Simulation summary

At the HISS level, the Se–O complex (Se(Si)–Oᵢ) in c-silicon (spin state with total moment 1 μB for defect charge +1 and 0 μB for defect charge 0) shows a configuration coordinate displacement ΔQ for the +1/0 transition of 1.79 amu^½ Å and a maximum atomic displacement between charge states +1 and 0 of 0.14 Å.

According to HISS, a N interstitial in monoclinic hafnium oxide (spin state with total moment 1 μB for defect charge 0 and 0 μB for defect charge -1) has a configuration coordinate displacement ΔQ for the 0/-1 transition of 4.02 amu^½ Å and a maximum atomic displacement between charge states 0 and -1 of 0.40 Å.

At the HSE06 level, interstitial H next to interstitial O in β-Si3N4 in P63/m (net spin 1 μB at charge 0 and 0 μB at charge -1, in a metastable form at charge 0) (remark: one charge is never the lowest (negative U)) shows a configuration coordinate displacement ΔQ for the 0/-1 transition of 2.79 amu^½ Å and a maximum atomic displacement between charge states 0 and -1 of 0.40 Å.

At the r2SCAN level, the S–vacancy complex (S(O)–V(O)) in alpha-quartz silica in P3₂21 (total magnetization (μB): 1 for q = +1, 0 for q = 0, metastable minimum for q = +1) (remark: one charge is never the lowest (negative U)) shows a configuration coordinate displacement ΔQ for the +1/0 transition of 1.82 amu^½ Å and a maximum atomic displacement between charge states +1 and 0 of 0.12 Å.

According to HISS, Ru on Ga's site in wurtzite GaN in P63mc (net spin 1 μB at charge 0 and 2 μB at charge -1, in a metastable form at charge -1) (remark: a lower electronic state was found) has a configuration coordinate displacement ΔQ for the 0/-1 transition of 1.40 amu^½ Å and a maximum atomic displacement between charge states 0 and -1 of 0.18 Å.

According to HSE06, interstitial C in 4H-silicon carbide in P6₃mc (total magnetization (μB): 2 for q = 0, 1 for q = -1, metastable minimum for q = 0) has a configuration coordinate displacement ΔQ for the 0/-1 transition of 2.25 amu^½ Å and a maximum atomic displacement between charge states 0 and -1 of 0.36 Å.